Calculated properties

Task: estimate the GGA-PBEsol result for NiCu3 in No. 47.
Answer: volume 11 Å³/atom

Task: estimate the OFR2 result for RbCdSbBr3Cl3 in P1.
Answer: volume 33 Å³/atom

Q: What does r²SCAN+D3(BJ) give for ZrVBr6 in No. 162 (at 3 GPa)?
A: The volume is 26 Å³/atom.

Q: What does r²SCAN give for MgCd7Te8 in P3m1?
A: The volume is 35 Å³/atom.

Task: estimate the GGA-PBEsol result for CeNiO3 in No. 167.
Answer: volume 11 Å³/atom

Q: What does GGA-PBEsol give for BaLaNi2P2 in No. 164?
A: The volume is 20 Å³/atom.

Q: What does PET-OMAD-S (machine-learned potential) give for BaO (baria) in No. 136?
A: The volume is 27 Å³/atom.

Task: estimate the HSE result for K2TiH6 in No. 189.
Answer: volume 11 Å³/atom

Task: estimate the r²SCAN+D4 result for Lu2TeSeH2 in P-6m2 (1 + 1 superlattice).
Answer: volume 17 Å³/atom

Task: estimate the CHGNet 0.3.0+D3(BJ) (machine-learned potential) result for Y3GaO6 in No. 36 (at 12 GPa).
Answer: volume 12 Å³/atom

Q: What does GGA-PBEsol give for K3H2F in Immm (at 3 GPa)?
A: The volume is 18 Å³/atom.

Q: What does r²SCAN give for Zn2Ge2P3Sb in No. 5?
A: The volume is 22 Å³/atom.